First-principles data

* ordered NbMo₁.₅W₀.₅CrN₂ (I4mm): PBEsol D(E) averaged from about 0.4 eV below to about 0.4 eV above E_F 0.506 states/eV per atom, electron spin polarization in an energy window around E_F 18.91 %, largest atomic spin magnetic moment 1.894 μ_B, ΔH_mix relative to NbMo₂CrN₂ (P4mm) and NbW₂CrN₂ (P4mm) -3.851 meV atom⁻¹